Simulation summary

At the HSE06 level, ZnAgMg (I4mm) (remark: doubtful: it includes the strain energy of another functional's geometry) shows a formation energy of -0.14 eV/atom.
At the PBEsol level, Cd2SiS4 (I-42m) (at the lattice parameters of Hg2SiS4) shows a static dielectric constant of 9.1.